Computed values

Within HSE06, the (001) surface plane of piemontite (Ca$_{2}$MnAl$_{2}$Si$_{3}$O$_{12}$(OH)) (H (out of O$_{2}$H) termination above O, O (out of CaO) and 2 Al, from the bulk band edges) is found to have a valence band maximum below the vacuum level of 7.09 eV.
Within r2SCAN+rVV10, PdCrTe$_{4}$ [P2/m, #10] is found to have a formation enthalpy of -0.35 eV/atom.
Within r2SCAN+rVV10 with HSE06 band edges, Cs vacancy in CsDyS4 [P4/nbm] (in the growth that favours it most) is found to have a defect formation energy E^f for a mid-gap Fermi level of -0.35 eV.
Si on Ga's site next to a vacancy of Ga in CuAu-I ordered InGaAs2 [P-4m2] (an ordered alloy) was studied in HSE06 (remark: Si_Ga–v_Ga(-2) can rearrange into a lower defect; Si_Ga–v_Ga can rearrange into a lower defect; v_Ga can rearrange into a lower defect), where its complex binding energy for Fermi level at the conduction band minimum (positive means attraction) equals 0.88 eV.